Simulation summary

[MS-PBEl] orthorhombic Zr5CN4 (space group Immm, orthorhombic), neutral point defect B_i, 30-atom simulation cell, with respect to the elemental phases (remark: doubtful: it includes the strain energy of another functional's geometry): E_form = 4.07 eV